First-principles data

| compound | space group | system | method | result | observed |
|---|---|---|---|---|---|
| Sn2NaAgCl6 | R3, no. 146 | - | r2SCAN | lowest q = 0 optical phonon frequency ν_opt (minus sign if imaginary) 39.38 cm^-1; orientationally averaged electronic relative permittivity εr,∞ 3.341; long-wavelength index of refraction (isotropic average) 1.828; signed birefringence (nε − nω) -0.041 | - |
| Ba2CrSbSO5 | I4mm | - | OFR2 | volume 14.6 A^3/atom | - |
| zinc-blende SiGe | F-43m | +3.6% biaxial strain in the (111) plane, other dimensions held | GFN1-xTB (tight binding) | theoretical bandgap 0.36 eV | Si0.5Ge0.5 (alloy, amorphous): optical gap = 1.45 eV (film, hydrogenated a-Si,Ge:H, about 50 at.% Ge, glow discharge, Tauc plot) |
| Ga2Rb2SiGe | P-6m2, no. 187 | +3% biaxial strain in (0001), no Poisson relaxation | PBEsol | lowest q = 0 optical phonon frequency ν_opt (minus sign if imaginary) 41.03 cm^-1 | - |